Simulation summary

We ran PBEsol on Li2TaNbO6 (space group C2/c) and found that its density ρ is 5.343 g cm⁻³, its mean NN distance is 1.978 Å, its cell length a is 5.041 Å, its lattice parameter b is 9.597 Å, its c-axis lattice parameter is 10.09 Å and its β (conventional cell) is 102.3 °.
We ran PBE on SnHfS4 (space group Pmn2_1, orthorhombic) (under an applied pressure of 20 GPa) and found that its m_e* is 0.45 m_e.